Calculated properties

PBEsol gives rhombohedral BiCd2Cl (#160) an electronic density of states near the Fermi level (within about 0.2 eV) of 0.214 states/eV per atom and an average electron speed at the Fermi level of 3.973 10⁵ m/s.
PBE predicts that orthorhombic MoPAs (#36) (+1.2% axial strain in the [100] direction) has an electronic density of states near the Fermi level (within about 0.2 eV) of 0.190 states/eV per atom, a strain energy of 1.584 meV atom⁻¹ and a uniaxial normal stress (compression negative) of 2.662 GPa.
PBE gives a sheet of FeTaSe4 (+3.6% uniaxial strain along a shortest lattice vector, other dimensions held) an electronic density of states near the Fermi level (within about 0.2 eV) of 0.300 states/eV per atom, a strain energy of 11.29 meV atom⁻¹ and a uniaxial stress (tension positive) of 3.018 N/m.
PBE predicts that hexagonal Rh5Sc (#191) has an electronic density of states near the Fermi level (within about 0.2 eV) of 1.343 states/eV per atom.
PBEsol predicts that hexagonal Nb4TaN5 (#187) (remark: doubtful) has an electronic density of states near the Fermi level (within about 0.2 eV) of 0.101 states/eV per atom.
PBE predicts that Cu (Fm-3m) (at 9 GPa) has an electronic density of states near the Fermi level (within about 0.2 eV) of 0.294 states/eV per atom, an average electron speed at the Fermi level of 11.05 10⁵ m/s and a relative enthalpy ΔH (vs. HCP) of -9.790 meV atom⁻¹.
LDA predicts that a 2D sheet of ReMoS4 (in-plane strain: +3%, biaxial) has an electronic density of states near the Fermi level (within about 0.2 eV) of 0.572 states/eV per atom, a strain energy of 17.31 meV atom⁻¹ and a mean in-plane 2D stress (positive = tensile) of 2.743 N/m.
LDA gives trigonal TiHf2Se6 (#164) (ε_biax = +2.4% in the (11-20) plane) (remark: doubtful) an electronic density of states near the Fermi level (within about 0.2 eV) of 0.155 states/eV per atom.
PBEsol predicts that monoclinic Ta3HfC4 (#12) (ε_biax = -2% in the (100) plane) has an electronic density of states near the Fermi level (within about 0.2 eV) of 0.272 states/eV per atom, a strain energy of 18.79 meV atom⁻¹ and a mean biaxial stress (tension positive) of -13.64 GPa.
rev-vdW-DF2 gives cubic ZnMg3 (#221) an electronic density of states near the Fermi level (within about 0.2 eV) of 0.402 states/eV per atom and an average electron speed at the Fermi level of 11.35 10⁵ m/s.
r²SCAN predicts that cubic actinium (#225) has an electronic density of states near the Fermi level (within about 0.2 eV) of 1.882 states/eV per atom, a G_VRH of 11.22 GPa, a VRH Young's modulus of 28.85 GPa, a C11 of 31.33 GPa, a C12 of 18.06 GPa and a C44 of 15.94 GPa.
PBE+D3(BJ) gives trigonal MoPtSe3Te (#156) an electronic density of states near the Fermi level (within about 0.2 eV) of 0.435 states/eV per atom.
PBE gives Mg2Pb (Fm-3m) (-1% uniaxial strain along [110]) an electronic density of states near the Fermi level (within about 0.2 eV) of 0.098 states/eV per atom, a strain energy of 0.429 meV atom⁻¹ and a uniaxial normal stress (compression negative) of -0.523 GPa.
r²SCAN predicts that a sheet of WAsBr (remark: doubtful) has an electronic density of states near the Fermi level (within about 0.2 eV) of 0.190 states/eV per atom.
SCAN gives TaSi (Cmmm) an electronic density of states near the Fermi level (within about 0.2 eV) of 0.398 states/eV per atom and an average electron speed at the Fermi level of 8.629 10⁵ m/s.
PBE predicts that tetragonal NbVO4 (#119) has an electronic density of states near the Fermi level (within about 0.2 eV) of 0.541 states/eV per atom, a spin polarization ratio near the Fermi energy of 89.53 % and a maximum atom-resolved spin moment of 1.380 μB.
PBEsol predicts that monoclinic NiCoFe2B2 (#8) has an electronic density of states near the Fermi level (within about 0.2 eV) of 0.942 states/eV per atom, a spin polarization ratio near the Fermi energy of -42.40 % and a maximum atom-resolved spin moment of 1.923 μB.
PBE predicts that tetragonal AlSn2 (#139) (uniaxially strained by -4.5% along [110], zero transverse strain) has an electronic density of states near the Fermi level (within about 0.2 eV) of 0.526 states/eV per atom and a uniaxial normal stress (compression negative) of -3.021 GPa.
GFN1-xTB (tight binding) gives hexagonal NbMoSe4 (#187) an electronic density of states near the Fermi level (within about 0.2 eV) of 0.806 states/eV per atom.
PBE gives tetragonal VTaSe5 (#107) an electronic density of states near the Fermi level (within about 0.2 eV) of 0.571 states/eV per atom, a spin polarization ratio near the Fermi energy of 35.49 % and a maximum atom-resolved spin moment of 0.913 μB.
PBEsol gives trigonal SnZnAg2O4 (#164) an electronic density of states near the Fermi level (within about 0.2 eV) of 0.539 states/eV per atom.
PBEsol gives tetragonal Pd3PtCo3W (#115) (lattice parameters set to WCo3PtNi3 values) an electronic density of states near the Fermi level (within about 0.2 eV) of 0.807 states/eV per atom, a spin polarization ratio near the Fermi energy of -29.28 % and a maximum atom-resolved spin moment of 0.868 μB.
PBEsol gives MnCoB2 (I-4m2) an electronic density of states near the Fermi level (within about 0.2 eV) of 0.622 states/eV per atom, a spin polarization ratio near the Fermi energy of 35.27 % and a maximum atom-resolved spin moment of 1.420 μB.
AM05 gives Fe4C (P-43m) an electronic density of states near the Fermi level (within about 0.2 eV) of 1.008 states/eV per atom, a spin polarization ratio near the Fermi energy of -62.64 % and a maximum atom-resolved spin moment of 2.109 μB.